titanium manganese antimonide TiMnSb (P4/nmm, No. 129) by HISS+SOC => calculated band gap E_g 0.00 eV
In2Ga2PSb3 (P3m1), -0.8% uniaxial strain along [0001] by r²SCAN => wavenumber of the lowest-lying optical phonon at the Brillouin zone centre (negative if imaginary) 28.18 cm⁻¹
strontium vanadium zinc fluoride SrVZnF6 (P312, No. 149) by GGA-PBEsol => volume per atom 14.3 Å3/atom
Mg2Hf2As3P (Pm, No. 6) by HSE => electronic DOS in a window of about ±0.4 eV centered on the Fermi energy 0.111 states/eV per atom, energy of mixing ΔE_mix (reference states: MgHfAs2 and MgHfP2, both in space group R-3m) 3.883 meV per atom
Ca3CdF8 (Pm-3m) by LDA (VWN) (remark: doubtful: it includes the strain energy of another functional's geometry) => energy of mixing ΔE_mix (reference states: CaF2 and CdF2, both in space group Fm-3m) 2.797 meV per atom
intermetallic BaAu2Ga2 (I4/mmm, No. 139) by mBEEF => volume per atom 22.9 Å3/atom
La4S2TeSeH4 (C2/m, No. 12), +1.5% biaxial strain in the (010) plane by r²SCAN (remark: without LO-TO splitting) => top zone-centre optical mode 1028 cm⁻¹
wurtzite BeTe (P63mc), +1.2% biaxial strain in the (0001) plane by GGA-PBEsol => calculated band gap E_g 2.05 eV [experimental value: unstrained BeTe (zinc blende, F-43m): band gap 2.8 eV (300 K, indirect, optical reflection)]